Simulation summary

We ran r²SCAN+rVV10 on Sr-doped ferroelectric HfO2 (Pca21, 6.25% cation substitution, 3.12% of O sites vacant for charge compensation) with dopants filling adjacent (001) cation planes one after another (zero stress, Hf30Sr2O62 supercell, single domain, axis 1 ∥ long axis, axis 3 ∥ P (fluorite reference)) (remark: not checked against measurements) and found that its elastic modulus C11 is 383 GPa, its elastic modulus C22 is 341 GPa, its elastic modulus C33 is 370 GPa, its elastic modulus C23 is 110 GPa, its elastic modulus C13 is 118 GPa and its elastic modulus C12 is 142 GPa. We ran PBEsol on polar Pca2₁ HfO2 containing Sm on 18.8% of cation sites together with compensating O-site vacancies on 4.69% of O sites (stress-free, one Hf26Sm6O61 SQS, monodomain, 1 = long axis, 3 = polarization direction with fluorite as the nonpolar reference) (remark: not checked against measurements; the polar phase is strongly distorted) and found that its elastic modulus C11 is 334 GPa, its elastic modulus C22 is 372 GPa, its elastic modulus C33 is 367 GPa, its elastic modulus C23 is 132 GPa, its elastic modulus C13 is 117 GPa and its elastic modulus C12 is 127 GPa. We ran PBEsol on wurtzite-structure AlN containing 8.33 at.% magnesium and 8.33 at.% titanium relative to total cations ((0001) film, ε_xx = ε_yy = -1%, single SQS cell (Al40Mg4Ti4N48), single ferroelectric domain) (remark: not checked against measurements) and found that its elastic modulus C11 is 356 GPa, its elastic modulus C12 is 150 GPa, its elastic modulus C13 is 116 GPa, its elastic modulus C33 is 313 GPa and its elastic modulus C44 is 97 GPa. When polar Pca2₁ HfO2 containing Dy on 18.8% of cation sites together with compensating O-site vacancies on 4.69% of O sites (stress-free, one Hf26Dy6O61 SQS, monodomain, 1 = long axis, 3 = polarization direction with fluorite as the nonpolar reference) is calculated with PBEsol (remark: not checked against measurements; the polar phase is strongly distorted), the elastic modulus C11 is 334 GPa, the elastic modulus C22 is 387 GPa, the elastic modulus C33 is 387 GPa, the elastic modulus C23 is 133 GPa, the elastic modulus C13 is 116 GPa and the elastic modulus C12 is 124 GPa.